DFT results

Q: What does HSE give for a zirconium dopant on a hafnium site complexed with a silicon dopant on a hafnium site in m-HfO2 (charge +1, spin 1/2, about C1 symmetry, nucleus: O with 3 Hf at 2.04 to 2.14 Å, 2.7 Å from the atom with the most spin)?
A: The oxygen-17 hyperfine interaction tensor eigenvalue closest to zero is -0.35 MHz, the ¹⁷O A-tensor eigenvalue of intermediate magnitude is -0.50 MHz, the largest-magnitude principal value of the ¹⁷O hyperfine tensor is -16.1 MHz and the core contribution to the ¹⁷O Fermi contact term is 4.25 MHz.

Task: estimate the HSE result for nickel in an interstitial position in α-Al2O3 (charge -1, spin 1/2, about C1 symmetry, nucleus: O with 4 Al at 1.79 to 2.15 Å, 2.72 Å from the atom with the most spin) (remark: this charge is never the stable one).
Answer: oxygen-17 hyperfine interaction tensor eigenvalue closest to zero -78.0 MHz, ¹⁷O A-tensor eigenvalue of intermediate magnitude -78.3 MHz, largest-magnitude principal value of the ¹⁷O hyperfine tensor -88.8 MHz and core contribution to the ¹⁷O Fermi contact term 1.09 MHz